Simulation summary

[r2SCAN] a-Co65B18P17 (remark: a learned potential made the glass): density = 7.607 g/cm³, mean coordination = 11.2, mean bond length = 2.374 Å, formation energy = -0.120 eV/atom
[r2SCAN] a-Co89B6Nb5 (remark: a learned potential made the glass): density = 8.762 g/cm³, mean coordination = 12.4, mean bond length = 2.495 Å, formation energy = 0.0886 eV/atom
[r2SCAN+rVV10] melt-quenched amorphous La2O3-HfO2-Ta2O5 (molar ratio 53.6:40:6.4) (remark: a learned potential made the glass): density = 7.218 g/cm³, Young's modulus = 94.8 GPa, mean coordination of the cations = 6.62, mean bond length = 2.359 Å, formation energy = -3.70 eV/atom
[r2SCAN+rVV10] melt-quenched amorphous Zr0.64Al0.23Hf0.13O1.52N0.25 (remark: a learned potential made the glass): density = 5.700 g/cm³, Young's modulus = 143 GPa, mean coordination of the cations = 5.92, mean bond length = 2.085 Å, formation energy = -3.26 eV/atom